DFT results

BaGa<sub>2</sub>Ge<sub>2</sub> (100) (I4/mmm), thickness t = 13.4 Å; DFT (PBEsol); surface energy 0.6 J m⁻²
LaY<sub>2</sub>Cu<sub>2</sub>Al<sub>7</sub> (C2/m), La<sub>Y</sub><sup>0</sup> defect, 36 atoms per supercell; HSE06 hybrid DFT; DOS within ~0.4 eV of E<sub>F</sub> 0.333 states/eV per atom